Computed values

SiTeS (space group C2) / BEEF-vdW (remark: doubtful: the cell and its end members may not have kept one structure) / SiS2–SiTe2 mixing energy (Ibam endmembers as reference): 27.24 meV atom⁻¹
Si4TeS7 (space group P1) / HSE06+D3(BJ) (remark: doubtful: the cell and its end members may not have kept one structure) / SiS2–SiTe2 mixing energy (Ibam endmembers as reference): 17.65 meV atom⁻¹